Computed values

Crystal  System  Theory  Remark  BE(Hf 4f7/2) relative to E_vac of the surface prior to adsorption (single-line experimental calibration) [eV]
hydroxylated m-HfO2(-111) surface with terminal OH, bridging OH and H2O coverages of 2.3, 2.3 and 2.3 nm⁻²  Hf atom (bonded to 4 N, and to O of the surface) of intact adsorbed Hf(NEtMe)4, surface coverage 0.76 nm⁻²  PBEsol ΔSCF on r²SCAN+rVV10 geometries  its lab check passed, but had no case like this; its calibration, in a metal, may not carry over; at best metastable, as a reacted form is lower; a bond of the surface opens; less sure for a transition metal in a compound  19.84